First-principles data

MgZn6S6Se (space group R3m, no. 160) by LDA => calculated maximum bandgap in the neighbourhood of the Fermi energy 1.630 eV, calculated energy separation between the highest filled and lowest empty states 1.630 eV
CdSnSiO5 (space group C2/c, no. 15), Ga_Si, substituted fraction x = 1/4 by HLE17 => calculated maximum bandgap in the neighbourhood of the Fermi energy 2.660 eV, calculated energy separation between the highest filled and lowest empty states 0.210 eV